[r²SCAN] Zn5HgS4Se2 in Cm: shortest distance from Hg to its first shell of neighbours = 2.521 Å, longest distance from Hg to its first shell of neighbours = 2.625 Å
[GGA-PBE] HgCdMg2Te4 in Cm: shortest distance from Hg to its first shell of neighbours = 2.875 Å, longest distance from Hg to its first shell of neighbours = 2.887 Å
[GGA-PBEsol] HgAgNaO2 in I4mm, at 2.5 GPa (remark: doubtful): shortest distance from Hg to its first shell of neighbours = 1.996 Å, longest distance from Hg to its first shell of neighbours = 2.047 Å
[r²SCAN] ordered Hg0.5Zn0.5S in Cm: shortest distance from Hg to its first shell of neighbours = 2.513 Å, longest distance from Hg to its first shell of neighbours = 2.560 Å